Computed values

crystal, space group, theory, remark, highest Γ-point phonon frequency [cm^-1]
As₂CsMg₂Na, No. 99, GGA-PBEsol, without LO-TO splitting, 297